First-principles data

When threefold vacancy beside Nb in HfO2 at Δμ(O) = −2 eV is calculated with VASP (PBEsol, Makov-Payne), the thermodynamic trap depth for the first electron is 1.94 eV, the optical trap depth of the first electron is 2.93 eV and the EB is -0.505 eV.